TiTaV₂O₆ in R3, neutral vanadium-on-titanium antisite, 40 atoms/cell by HSE06 (remark: doubtful) -> net μ_spin per cell 23 μB, maximum spin magnetic moment on a single atom 2.557 μB
Ir₃ZnGa₂ in P4/mmm by PBEsol -> formation energy from the elements -0.4 eV atom⁻¹
AlGa5P2As4 in C2/m by r²SCAN -> K0 86 GPa
ordered In₀.₅Al₀.₅P₀.₂₅Sb₀.₇₅ in Pm, neutral missing antimony atom (VSb) (site 1 of 3), 32-atom supercell, referenced to the pure elements by PBEsol (remark: doubtful) -> ΔEf 1.2 eV
ZnIn₂GeO₆ in R3, magnesium on the indium site (MgIn) (site 1 of 2), 1-in-8 replacement by r2SCAN+D3(BJ)-ATM -> net μ_spin per cell 1 μB, maximum spin magnetic moment on a single atom 0.062 μB
Mg3V2O8 in Cmce, Hf substituting for V, 1 in 4 by HSE06 -> computed largest energy gap near the Fermi level 3.581 eV, computed gap between the highest occupied and lowest unoccupied levels 0.054 eV, net μ_spin per cell 1 μB, maximum spin magnetic moment on a single atom 0.383 μB; vs experiment: undoped Mg3V2O8 (Cmce): optical gap 3.85 eV (fundamental absorption boundary, optical absorption)
Mn₃PtNi₄ in Cmmm by r²SCAN -> K0 173 GPa
MnIr₂Ni₆ in P1̄ by LDA (remark: not the ground state; doubtful: it includes the strain energy of another functional's geometry) -> formation energy from the elements 0.0 eV atom⁻¹
ScZrIn (100) surface in I4mm, 8.2 Å thin film by PBEsol -> E_surf 1.6 J/m²
BSi₂P (110) surface in I4̄2d, 8.8 Å thin film by r²SCAN -> electron work function 4.8 eV
Hf₃Ge₂ in P4/mbm, tungsten on the hafnium site (WHf) (6-fold site), 1-in-18 replacement by r²SCAN -> DOS within ~0.4 eV of EF 0.556 states/eV per atom
Sc5Ge3 in Fmmm, neutral Sc vacancy (11-fold site), 32-atom cell by PBEsol -> DOS within ~0.4 eV of EF 1.006 states/eV per atom